DFT results

* Hf(NH₂)(HI)I* on Hf/N-terminated HfN(100): rev-vdW-DF2 (remark: some starts fell apart, so it may be short-lived) shortest bond from adsorbate Hf to surface N 2.11 Å, shortest bond from adsorbate Hf to surface Hf 3.05 Å, shortest bond from adsorbate I to surface Hf 3.03 Å, shortest bond from adsorbate N to surface Hf 2.26 Å, longest Hf-I bond length within the adsorbate 2.91 Å, I-H bond length within the adsorbate 1.92 Å